Calculated properties

Calculations on an F atom (bonded to Al and Ru of the surface; one of 2 alike) of reacted NF3 (split into N (on Al and Ru) and 3 × F (on Al and Ru)) on bare RuAl(110) (coverage 1.00 per nm²) with RPBE ΔSCF on r2SCAN+rVV10 geometries (remark: not checked against measurements; other products may be lower) yield a core-level F 1s binding-energy shift (relative to F bonded to N in gaseous NF3, after adding the adsorbate-free surface's work function) of -6.00 eV.
Calculations on interstitial H in amorphous In-Zn oxide (In:Zn = 1:5) (mean over sites) with HSE06 (remark: a learned potential made the glass; not checked against measurements; only 9 of 24 sites gave a value; a larger cell would probably lower r2SCAN's barrier at most sites) yield a lowest single-hop barrier (charge -1, from H on metal to a hydroxyl) of 1.12 eV.
Calculations on an ordered monolayer of the carboxylic acid C13H26O2 (R-COOH → RCOO* + H*, R = dodecyl, H* on a surface anion) on bare monoclinic HfO2(-111) with BEEF-vdW on rev-vdW-DF2 geometries (remark: not checked against measurements; a small difference, which magnifies errors) yield a reaction energy per added molecule (on going from 2.29 to 4.58 per nm², negative if favourable) of -1.6 eV.
Calculations on the gas-phase dissociative electron attachment e⁻ + IrI(CO)2 → IrI(CO)⁻ + CO with B2GP-PLYP-D3(BJ)//ωB97X-D3(BJ) (remark: not checked against measurements) yield a thermochemical threshold energy at 0 K of -0.71 eV.
With r2SCAN+rVV10, we obtain for the reaction Si2H6(g) → SiH3* + SiH3* (dissociative adsorption; the two halves go to facing atoms of two dimer rows) at whichever two nearby dimer atoms give the lowest path (bare Si and bare Si) on clean Si(001) 2×1 surface, four-dimer cell (in-plane supercell area 1.18 nm²) a zero-point correction to the activation barrier (from the adsorbed state) of 0.00 eV, a zero-point correction to the transition-state energy (relative to the separated reactants) of 0.03 eV and a zero-point correction to the adsorption energy before reaction of 0.02 eV.
With HSE06, we obtain for Nd-doped m-HfO2 (P21/c), 6.25 cat% Nd, with 1.56% compensating O vacancies (unstressed, disorder represented by a single Hf30Nd2O63 quasirandom cell) (remark: not checked against measurements) a mean optical permittivity of 4.24.
Calculations on the reaction cyclo[C(CHC)CH(O)CCHCHCH]* + O* → cyclo[C(CHC)CCHCHCCH(O)]* + OH* on Ru(10-15) with r2SCAN+rVV10//rev-vdW-DF2 (remark: not checked against measurements) yield a reaction energy (each species adsorbed separately) of 0.51 eV.
Calculations on the surface dissociation step N2(ad) → 2 N(ad) on molybdenum(110) with a pre-existing silicon coverage of 16.9 atoms per nm² (slab cell with a surface area of 1.12 nm²) with rev-vdW-DF2 (remark: not checked against measurements) yield a reaction energy (each species adsorbed separately) of -1.54 eV.
With r2SCAN ΔSCF, we obtain for a Ru atom (bonded to 9 Ru at 2.55 to 2.75 Å; in the electrode's outer plane) in a stack of amorphous SiO2 layer between (0001)-oriented ruthenium electrodes with an additional 1.1 oxygen atoms per square nanometre (remark: atoms' shifts narrowly missed their lab check; one small model of the interface) a difference of the Ru 3d binding energy from that of gaseous RuO4 (the solid's counted from the Fermi level, and the gas's from the vacuum level) of -15.58 eV and a core-level Ru 3d binding-energy shift (relative to the mean line inside the electrode) of -0.46 eV.
Calculations on gaseous (CH3)2SiCH2Si(CH3)3 with ωB97M-V//ωB97X-D3(BJ) (remark: not checked against measurements) yield an adiabatic electron affinity of 1.10 eV.
With r2SCAN+rVV10, we obtain for a neutral P atom on C's site in H-covered 4H-SiC(000-1) (0.98 nm² cell) (remark: a state is metallic, and so sensitive to the k-mesh; charges from the smooth valence density) a Bader charge of the P atom (in the third atomic layer) of -2.01 e and a Bader charge of the P atom (in the fifth atomic layer) of -2.07 e.
With HSE06, we obtain for Eu-doped m-Hf0.5Zr0.5O2 (P21/c), 6.25 cat% Eu, with 1.56% compensating O vacancies (unstressed, disorder represented by a single Hf15Zr15Eu2O63 quasirandom cell) a mean static permittivity (at fixed strain) of 18.1, a lowest principal static permittivity (at fixed strain) of 15.4, a middle principal static permittivity (at fixed strain) of 18.7 and a highest principal static permittivity (at fixed strain) of 20.2.
Calculations on anatase TiO2 with 2 Ta for Ti and 2 N for O in 8 formula units (lowest arrangement found, stress-free) with HSE06 on r2SCAN+rVV10 geometries (remark: the same calculation in r2SCAN+rVV10 missed its lab check; these methods wrongly put other TiO2 phases below rutile) yield an energy relative to the rutile phase of -120.7 meV per formula unit.
Calculations on Sc5Si3 (P6_3/mcm) (r2SCAN-optimized geometry) with HSE06 + Boltzmann transport with a constant mean free path (remark: the same calculation in r2SCAN missed its lab check) yield an ordinary weak-field Hall coefficient at 295 K (negative if electron-like) (field along a) of -3.78 ×10⁻¹⁰ m³/C, an ordinary weak-field Hall coefficient at 295 K (negative if electron-like) (field along c) of -12.1 ×10⁻¹⁰ m³/C and an ordinary weak-field Hall coefficient at 295 K (negative if electron-like) (averaged over directions) of -6.56 ×10⁻¹⁰ m³/C.
With r2SCAN + a wind-force scattering model, we obtain for the jump of one host Nb atom into a neighboring Nb vacancy in Nb3Al (Pm-3n) (3.18 Å jump with fractional vector -0.25, 0.5, -0.25) (remark: this method missed its lab check; the lattice has imaginary phonons in one or more functionals; its sign is often wrong in transition metals) an electron-wind coefficient K, the wind's effective charge times the resistivity (negative if pushed along the electron flow) (current along the jump) of -54 μΩ cm.
Calculations on a C atom (bonded to 3 H and C; the highest in binding energy of 3 such) of gaseous di-sec-butylamine (HNsBu2) (isolated molecule) with r2SCAN on r2SCAN+rVV10 geometries yield a Bader charge of C (ground state) of 0.02 e and a Bader charge of C (with the core hole, counting its charge) of -1.10 e.
With r2SCAN, we obtain for an In atom (bonded to 5 O; to 6 O without the defect; 2.62 Å from the defect) at interstitial H (charge +1; as a hydroxyl; nearest metals Ga at 2.5 Å, In at 2.6 Å, In at 2.7 Å, In at 2.9 Å and Ga at 2.9 Å) in non-crystalline InGaZnO4 (remark: such values missed their lab check, which had only other elements; a learned potential made the glass; includes a lasting rearrangement of the glass) a quadrupole coupling C_Q of ¹¹⁵In of 344 MHz and a field-gradient asymmetry η of 0.58.
With ωB97M(2)//PBE0-D3(BJ), we obtain for the gas-phase reaction InF3 + H2O → InF2(OH) + HF (remark: not checked against measurements) a reaction enthalpy at 298 K of 18.4 kJ/mol.
Calculations on an O atom (neighbours Zn at 1.93 Å (which has 5 O), In at 2.12 Å (6 O), In at 2.15 Å (6 O), In at 2.27 Å (6 O)) in In-Zn-O in the amorphous phase (In:Zn at. ratio 1:1) (quenched sample no. 3, free of defects) with r2SCAN (remark: not checked against measurements; a learned potential made the glass) yield an initial-state O 1s binding-energy shift (relative to its element's mean in the defect-free film) of -0.18 eV.
With rev-vdW-DF2, we obtain for the band of the bend of SiH bonded to two C and Si (the lower in wavenumber of 2 such; one mode per cell) at the reacting site after the step C2H2(g) → C2H2* (at the two atoms of one dimer (bare Si and bare Si)) on otherwise H-covered 3C-SiC(001)-2×1 (1.5 nm² per periodic cell) (remark: the product may have lower forms; less sure, as it couples to atoms that were held) a harmonic wavenumber of 636 cm-1.
Calculations on gaseous BeBr2 (name: beryllium dibromide) with ωB97M-V//ωB97X-D3(BJ) yield a Be 2s share of the extra electron's orbital in the relaxed anion of 52 %, a Br 4p share of the extra electron's orbital in the relaxed anion of 14 %, a share of the extra electron's orbital in the relaxed anion that lies outside the free atoms' occupied shells of 31 % and a root-mean-square radius of the extra electron's orbital in the relaxed anion of 2.3 Å.
Calculations on polar orthorhombic (Pca21) HfO2 with C on 6.25% of the cation sites (mechanically free, single Hf30C2O64 SQS, monodomain, long axis as 1, polarization as 3, sign of P taken from the fluorite reference) with r2SCAN (remark: not checked against measurements) yield an elastic constant C11 of 345 GPa, an elastic constant C22 of 373 GPa, an elastic constant C33 of 387 GPa, an elastic constant C23 of 125 GPa, an elastic constant C13 of 107 GPa and an elastic constant C12 of 126 GPa.
Calculations on one N2 molecule in amorphous SiCN:H with a hydrogen content of 21 at.% (simulation cell Si46N32C26H28) with rev-vdW-DF2 on r2SCAN+rVV10 geometries (remark: not checked against measurements; the glass is a bond-switching model; for the intact gas, which may also react with the glass; may be too low, as a cell with no path isn't counted; in some cells the gas only turns or shifts at the saddle, or the gas is partly an ion, which semilocal DFT favours, or the top is approximate, as no saddle converged) yield a barrier to permeation (highest point of the easiest path through the glass, relative to the free gas, median over 4 cells) of 2.15 eV.
Calculations on a regular Si-Si bond near the SiO2/strained-Si0.5Ge0.5(001) interface (lattice-matched in plane to Si) (1.6 Å into the Si0.5Ge0.5 from interface 1, total charge 0, reaction: among the atoms of Si-Si + H2O, a step that breaks Si-Si and O-H and forms Si-O, Si-H and Si-O) with r2SCAN (remark: one path at one site in one model; not checked against measurements) yield a reaction energy (final less initial state) of 0.28 eV.